DFT results

With r²SCAN, we obtain for Al2InRh3 (P4/mmm, no. 123) a mass density of 9.234 g/cm3, an average nearest-neighbor distance ⟨d_NN⟩ of 2.606 Å, a lattice parameter a of 2.980 Å, a unit-cell parameter c of 9.671 Å and an average distance from the Al site to its 14 nearest neighbors of 2.777 Å.

Calculations on Mg2N3Nb (C2/c, no. 15) with r²SCAN yield a mass density of 4.144 g/cm3, an average nearest-neighbor distance ⟨d_NN⟩ of 2.007 Å, a lattice parameter a of 9.485 Å, a lattice parameter b of 6.153 Å, a unit-cell parameter c of 5.700 Å and a ∠(a, c) of the conventional cell of 117.8 degrees.